Simulation summary

ordered CaPd$_{2}$Sn$_{0.5}$Ge$_{1.5}$ [P$\bar{4}$m2] | r²SCAN | reflectance (450 nm) 47 % | reflectance (550 nm) 67 % | reflectance (633 nm) 71 % | reflectance (650 nm) 71 %
Y3SiTe2 [C2/c] | r²SCAN+rVV10 | reflectance (450 nm) 34 % | reflectance (550 nm) 33 % | reflectance (633 nm) 31 % | reflectance (650 nm) 31 %
SbTeSe$_{4}$ [P2/m] | r²SCAN+rVV10 | reflectance (450 nm) 51 % | reflectance (550 nm) 51 % | reflectance (633 nm) 47 % | reflectance (650 nm) 46 %
Zr$_{3}$Sn [Pmmn] | r²SCAN | reflectance (450 nm) 51 % | reflectance (550 nm) 54 % | reflectance (633 nm) 54 % | reflectance (650 nm) 54 %